Crystal; System; Method; Remark; Result
Si–Sb bond cleavage in SiF3–SbH2 (cluster model of Sb-doped Si) by aqueous HF2⁻; 3 extra explicit H2O, [etchant] = 1 M, associative pathway; ωB97M-V/SMD//B3LYP-D4; "this method missed its lab check; the vibrations don't confirm a saddle"; Gibbs energy ΔG of the Si–Sb bond-breaking transition state TS3 at 25 °C referenced to infinitely separated reactants 3.8 kJ mol⁻¹
4H-carborundum; substitutional Mg on the Si site paired with substitutional Mg on the Si site, hexagonal and quasi-cubic Si sites, net spin 3 μB at charge -1 and 2 μB at charge -2, metastable configuration at charge -2; DD-r2SCAN; "the spin is unsure; the pair isn't bound at some charges; the carrier changes its orbital on the way; such barriers missed their lab check, and real ones can be far lower"; "Marcus barrier height for electron trapping at the defect with charge -1 2.14 eV; nonradiative hole capture barrier in the Marcus approximation, charge state -2 before capture 0.46 eV"
gaseous ReS3; name: rhenium trisulfide; binary-encounter-Bethe (BEB) theory on G0W0 levels//ωB97X-D3(BJ); not checked against measurements; "total electron ionization (EI) cross-section maximum 16.9 Å²; electron kinetic energy at the ionisation cross-section peak (E_peak) 62 eV"
monoclinic (P21/c) ZrO2 with Zn on 6.25% of the cation sites and W on 6.25% of the cation sites; stress-free, one quasi-random Zr28Zn2W2O64 cell; DFT (PBEsol); not checked against measurements; "shortest pseudocubic lattice parameter 5.111 Å; second-longest pseudocubic lattice parameter 5.190 Å; length of the longest pseudocubic cell edge 5.279 Å"